DFT results

Li5DyS4 [R-3m, no. 166], compare: mixture
functional: DFT-LDA
remark: 4f levels left out
volume in LDA: 16.71 Å³ per atom
formation energy in LDA: -1.585 eV per atom

Ni2PdO3 [P-3m1]
functional: r2SCAN meta-GGA
density: 7.68 g/cm³
energy above competing phases: 176 meV/atom
cohesive energy: 4.47 eV/atom

layered LiFeO2
functional: HSE06 hybrid DFT
calculated least direct gap: 3.27 eV

TaMnCoAl [F-43m, no. 216]
functional: r2SCAN meta-GGA
volume: 12.8 Å³/atom